{"formula": "wurtzite CoO(0001) with 5.7 bridging OH per nm² (a model of native cobalt oxide)", "case": "reaction Ru(tmm)(CO)3 → Ru(tmm)(CO)2* + CO (Ru(tmm)(CO)3 = tricarbonyl(trimethylenemethane)ruthenium) at a full inhibitor layer of butylphosphonic acid (bound by BuPO3H2 → PC4H10O3* + H*; 2.8 per nm²), less one molecule per cell,, lateral cell area 1.40 nm², under 10 Pa of gas", "xc": "transition-state theory on HSE06-D3(BJ)//r2SCAN+rVV10", "remark": "not checked against measurements; an unconfirmed saddle; with estimated vibrations", "Arrhenius activation energy referenced to the adsorbed state at 250 °C [eV]": 1.82, "log k (base 10, k in s⁻¹) for the surface reaction from the adsorbed state at 250 °C": -4.3, "log10 of the probability of reaction per gas-surface collision at 250 °C": -13.5}
{"formula": "clean (001) surface of C54-TiSi2", "case": "reaction Ru(EtCp)(dmpd) → C14H19Ru* + H* (by C-H scission; Ru(EtCp)(dmpd) = (2,4-dimethylpentadienyl)(ethylcyclopentadienyl)ruthenium), lateral cell area 1.57 nm², under 10 Pa of gas", "xc": "transition-state theory on optB88-vdW//r2SCAN+rVV10", "remark": "r2SCAN+rVV10 missed its lab check on sticking probabilities; a higher saddle may lie on the way; its electronic state is in doubt; the adsorbed molecule has a nearly broken bond; the slab has a lower form; with estimated vibrations", "Arrhenius activation energy referenced to the adsorbed state at 250 °C [eV]": 0.71, "log k (base 10, k in s⁻¹) for the surface reaction from the adsorbed state at 250 °C": 6.5}
{"formula": "Mo (110), bare", "case": "reaction AlCl3 → AlCl2* + Cl* at a full inhibitor layer of aniline (bound by aniline → C6H6N* + ½ H2; 2.6 per nm²), lateral cell area 1.54 nm², under 10 Pa of gas", "xc": "transition-state theory on r2SCAN+rVV10", "remark": "not checked against measurements; the inhibitors move aside, over an unknown barrier; with estimated vibrations", "log10(A / s⁻¹) for the reaction from the adsorbed state at 250 °C": 13.1, "log k (base 10, k in s⁻¹) for the surface reaction from the adsorbed state at 250 °C": -8.6}
{"formula": "amorphous SiO2 surface with a Si-CH3 density of 4.1 nm⁻²", "case": "reaction Mo(PhEt)2 → Mo(PhEt)* + PhEt (Mo(PhEt)2 = bis(ethylbenzene)molybdenum), lateral cell area 1.45 nm², under 10 Pa of gas", "xc": "transition-state theory on r2SCAN+rVV10", "remark": "this method missed its lab check on sticking probabilities; a higher saddle may lie on the way; a lower path may exist; an unconfirmed saddle; from a constrained structure, not a true saddle; may include the release of crowding strain; one patch of a glass that a learned potential made; the slab may have a lower form", "log10 of the site-normalized net reaction rate in s⁻¹ at 150 °C, with competing channels neglected": -22.0, "log10 of the site-normalized net reaction rate in s⁻¹ at 250 °C, with competing channels neglected": -16.9, "log10 of the site-normalized net reaction rate in s⁻¹ at 350 °C, with competing channels neglected": -13.4, "log10 of the site-normalized net reaction rate in s⁻¹ at 450 °C, with competing channels neglected": -10.9}
{"formula": "Cu (111), bare", "case": "reaction Ru(acac)3 → C15H20O6Ru* + H* (by C-H scission; Ru(acac)3 = tris(acetylacetonato)ruthenium), 1.48 nm² periodic slab model", "xc": "r2SCAN+rVV10", "remark": "this method missed its lab check on barriers", "transition-state energy relative to the separated reactants [eV]": -0.44}
{"formula": "amorphous Al2O3 with 7.2 OH per nm²", "case": "reaction O-H* + MoO2Cl2 → O-MoO2Cl* + HCl at a full inhibitor layer of (dimethylamino)dimethyl(3,3,3-trifluoropropyl)silane (bound by SiMe2(C2H4CF3)(NMe2) + H* → SiC5H10F3* + C2H7N; 1.8 per nm²), 1.11 nm² cell, gas at 10 Pa", "xc": "transition-state theory on rev-vdW-DF2//r2SCAN+rVV10", "remark": "not checked against measurements; from a constrained structure, not a true saddle; one patch of a glass that a learned potential made; the slab has a lower form; with estimated vibrations", "Arrhenius activation energy referenced to the adsorbed state at 400 °C [eV]": 0.90, "log k (base 10, k in s⁻¹) for the surface reaction from the adsorbed state at 400 °C": 3.8, "log10 of the probability of reaction per gas-surface collision at 400 °C": -11.0}
{"formula": "bare (100) face of TiN", "case": "reaction [C2H5S]* + Ru(tmm)(CO)3 → [C2H5S]Ru(tmm)(CO)2* + CO (Ru(tmm)(CO)3 = tricarbonyl(trimethylenemethane)ruthenium) at a full inhibitor layer of diethyl disulfide (bound by Et2S2 → 2 C2H5S*; 2.8 per nm²), lateral cell area 1.78 nm², under 10 Pa of gas", "xc": "transition-state theory on rev-vdW-DF2//r2SCAN+rVV10", "remark": "not checked against measurements; a higher saddle may lie on the way; from a constrained structure, not a true saddle; its electronic state is in doubt; other bonds change too; with estimated vibrations", "log10 of the site-normalized net reaction rate in s⁻¹ at 150 °C, with competing channels neglected": -29.9, "log10 of the site-normalized net reaction rate in s⁻¹ at 250 °C, with competing channels neglected": -24.7, "log10 of the site-normalized net reaction rate in s⁻¹ at 350 °C, with competing channels neglected": -21.1}
{"formula": "β-Si3N4(0001) with 6.0 OH and 6.0 NH per nm², carrying the product of Mo(cht)(CO)3 → Mo(cht)(CO)2* + CO", "case": "reaction Mo(cht)(CO)2* + H2 → Mo(cht)(CO)(H2)* + CO, lateral cell area 1.50 nm², under 10 Pa of gas", "xc": "transition-state theory on optB88-vdW//r2SCAN+rVV10", "remark": "not checked against measurements; a lower path may exist; the precursor's own reaction is doubtful; the slab has a lower form", "log10 of the site-normalized net reaction rate in s⁻¹ at 150 °C, with competing channels neglected": -16.1, "log10 of the site-normalized net reaction rate in s⁻¹ at 250 °C, with competing channels neglected": -12.5, "log10 of the site-normalized net reaction rate in s⁻¹ at 350 °C, with competing channels neglected": -10.0, "log10 of the site-normalized net reaction rate in s⁻¹ at 450 °C, with competing channels neglected": -8.2}